Q: What does HSE06 give for SrCa4CdSe6 in C2/m (-2.4% biaxial strain in the (010) plane)?
A: The calculated band-gap energy is 2.93 eV.

Task: estimate the BEEF-vdW result for V2MoWO10 in P-4 (remark: not the ground state; doubtful: it relaxed to a cell whose proportions differ from the given one's by over 8%).
Answer: harmonic mean of the directional hole effective masses 2.432 m0 and largest on-site spin moment 0.929 μ_B

Task: estimate the r2SCAN result for RuRhP in F-43m.
Answer: cell volume per atom 13.9 Å3/atom

Task: estimate the PBEsol result for ScSb2InO6 in R3.
Answer: Debye temperature (elastic) 306.6 K

Q: What does r2SCAN give for Co6ZnGaSn4 in P6/mmm (remark: doubtful)?
A: The B_0 is 118 GPa.

Task: estimate the PBEsol result for InAl2P3 in I-4m2.
Answer: minimum optical phonon frequency ω_min at the Γ point (imaginary modes negative) 84.02 cm^-1, mean κ_lat (T = 300 K) 28.94 W/m·K, 300 K lattice thermal conductivity (LTC) transverse to the c axis 33.41 W/m·K and lattice thermal conductivity (κ_xx + κ_yy + κ_zz)/3 at 300 K with one isotope per element 29.00 W/m·K

Task: estimate the PET-MAD-S 1.6 (machine-learned potential) result for RuPt5 in C2/m.
Answer: G_VRH 68.11 GPa, aggregate Young's modulus Y (VRH) 185.7 GPa, Poisson's ratio (Voigt–Reuss–Hill average) 0.363, isotropic aggregate V_P 3.996 km s⁻¹, polycrystalline shear wave velocity 1.852 km s⁻¹ and Debye temperature (elastic) 251.8 K

Task: estimate the TM result for BaNiBiO6 in P312 (at the lattice parameters of BaPtBiO6).
Answer: electronic DOS in a window of about ±0.2 eV centered on the Fermi energy 0.878 states/eV per atom, spin polarisation near the Fermi level -94.32 % and largest on-site spin moment 0.154 μ_B